Simulation summary

Crystal, Space group, System, Method, Result
Zr4CN3, R-3m, +4.5% shear strain between [0001] and [1-100], vdW-DF-cx, density of states within about 0.2 eV of the Fermi level 0.300 states/eV per atom
RuPt2Al4, R-3m, +2% uniaxial strain along [0001], HSE, "density of states within about 0.2 eV of the Fermi level 0.203 states/eV per atom; energy relative to the unstrained cell 4.607 meV/atom; uniaxial stress, positive in tension 4.724 GPa"